Computed values

When AlGaS2Se (space group Cmc21) (-0.8% biaxial strain in the (010) plane) is calculated with PBEsol+D3(BJ), the hole mass (harmonic mean over directions) is 0.967 m_e.
When Cu2HgSiS4 (space group I-42m) (at 2 GPa) is calculated with DFT (PBEsol), the hole mass (harmonic mean over directions) is 0.349 m_e.
When C14H18Br2At2N2 (space group P-1) (at 1.5 GPa) is calculated with HSE06 hybrid DFT (remark: doubtful), the hole mass (harmonic mean over directions) is 2.145 m_e.
When Ba2SnSeS6 (space group Pmn21) is calculated with r2SCAN meta-GGA, the hole mass (harmonic mean over directions) is 0.595 m_e.
We ran vdW-DF-cx on MgZn3Se4 (space group P3m1) and found that its hole mass (harmonic mean over directions) is 0.314 m_e.
We ran DFT-LDA on C20H17N3O3 (space group P1) (at 1 GPa) (remark: doubtful) and found that its hole mass (harmonic mean over directions) is 9.256 m_e.
When CdGa2SiO6 (space group R3) is calculated with r2SCAN meta-GGA (remark: doubtful), the hole mass (harmonic mean over directions) is 2.137 m_e.
When MgZnSeTe (space group Cc) is calculated with r2SCAN meta-GGA, the hole mass (harmonic mean over directions) is 0.435 m_e.
We ran DFT (PBEsol) on AlBiO3 (space group C2/m) (-1% biaxial strain in the (001) plane) and found that its hole mass (harmonic mean over directions) is 1.511 m_e, its median energy of the optical transitions is 6.103 eV, its energy relative to the unstrained cell is 1.433 meV/atom and its mean in-plane stress, positive in tension is -1.609 GPa.
We ran r2SCAN meta-GGA on In2Sc3AlN6 (space group Pm) and found that its hole mass (harmonic mean over directions) is 0.442 m_e, its shear modulus (Hill average) is 130.2 GPa, its Young's modulus (Hill average) is 323.4 GPa, its Poisson's ratio (Hill average) is 0.242 and its longitudinal speed of sound in a polycrystal is 8.127 km/s.
We ran DFT (PBEsol) on Ba2MgN6Si6O6 (space group R-3) and found that its hole mass (harmonic mean over directions) is 2.980 m_e.
When Mg3Al3Si2TaO14 (space group P321) is calculated with r2SCAN meta-GGA (remark: doubtful), the hole mass (harmonic mean over directions) is 5.123 m_e.